{"formula": "cubic RhAl", "sg": "Pm-3m, No. 221", "case": "stretched along [100], otherwise unconstrained", "xc": "r²SCAN", "remark": "past the first instability in r2SCAN", "shortest Rh-Rh distance (among the unstrained crystal's neighbours, at the highest stress) [Å]": 2.65, "longest Rh-Rh distance (among the unstrained crystal's neighbours, at the highest stress) [Å]": 4.61, "shortest Al-Al distance (among the unstrained crystal's neighbours, at the highest stress) [Å]": 2.65, "longest Al-Al distance (among the unstrained crystal's neighbours, at the highest stress) [Å]": 4.61, "shortest Rh-Al distance (among the unstrained crystal's neighbours, at the highest stress) [Å]": 2.97, "longest Rh-Al distance (among the unstrained crystal's neighbours, at the highest stress) [Å]": 2.97}
{"formula": "SiH₂Cl₂ on Rh(100)", "xc": "detailed balance with unit sticking on r2SCAN+rVV10//rev-vdW-DF2", "remark": "the same calculation in rev-vdW-DF2 missed its lab check on binding energies; some starts fell apart, so it may be short-lived", "log10 of the desorption rate constant in s⁻¹ (200 °C)": 7.1, "log10 of the desorption rate constant in s⁻¹ (300 °C)": 8.6, "log10 of the desorption rate constant in s⁻¹ (400 °C)": 9.6}